First-principles data

LAK on r2SCAN geometries predicts that an O atom (bonded to 1 In, 1 Ga and 1 Zn; 3.85 Å from the defect) at an O vacancy holding two H (charge +2; as one H on metal and a hydroxyl; the missing O was bonded to 3 In and 1 Zn; nearest metals Zn at 1.7 Å, In at 2.2 Å, In at 2.3 Å, In at 2.5 Å and Zn at 3.0 Å) in glassy InGaZnO4 (remark: such values missed their lab check; a learned potential made the glass) has a ¹⁷O quadrupole coupling C_Q (eQV_zz/h) of 3.93 MHz.
r2SCAN with semicore states gives an O atom (bonded to 1 In and 3 Zn at 1.93 to 2.11 Å) in amorphous mixed oxide of indium, gallium and zinc in the atomic proportions 1:1:2 (defect-free, quenched sample 6) (remark: such values missed their lab check; a learned potential made the glass) a ¹⁷O quadrupole coupling C_Q (eQV_zz/h) of -2.61 MHz.
HSE06 on r2SCAN geometries predicts that an O atom (bonded to 2 In and 1 Ga; 3.49 Å from the defect) at an O vacancy holding one H (charge -1; as H on metal; the missing O was bonded to 2 In and 2 Zn; nearest metals Zn at 1.5 Å, Zn at 2.1 Å, In at 2.5 Å, In at 2.5 Å and In at 2.9 Å) in amorphous mixed oxide of indium, gallium and zinc in the atomic proportions 2:1:1 (remark: such values missed their lab check; a learned potential made the glass; it may ionize in a larger cell; metals trap two of the electrons, and in HSE06 such forms are almost never as stable as charge +1; includes a lasting rearrangement of the glass) has a ¹⁷O quadrupole coupling C_Q (eQV_zz/h) of 5.08 MHz.
LAK on r2SCAN geometries predicts that an O atom (bonded to 2 In and 1 Ga; 3.98 Å from the defect) at an O vacancy holding one H (charge +1; as H on metal; the missing O was bonded to 1 In and 2 Ga; nearest metals Ga at 1.9 Å, In at 2.0 Å, Ga at 2.9 Å, In at 3.1 Å and Zn at 3.3 Å) in amorphous mixed oxide of indium, gallium and zinc in the atomic proportions 1:2:1 (remark: such values missed their lab check; a learned potential made the glass; includes a lasting rearrangement of the glass; the sign means little, as η is near 1) has a ¹⁷O quadrupole coupling C_Q (eQV_zz/h) of 4.77 MHz.